DFT results

When the complex of a regular Si–Si bond and added F close to the Si(001)–SiO2 interface (structural model 2) (1.9 angstroms inside the silicon from interface 1) is calculated with DFT-r2SCAN (remark: one site in one model; not checked against measurements), the E_b (positive if bound) vs. F_i at a depth of 7.2 Å in Si, at E_F = E_v(Si) is 1.58 eV and the binding energy relative to interstitial F at a depth of 7.2 Å in the Si (positive if bound) with the Fermi level at Si midgap is 1.58 eV.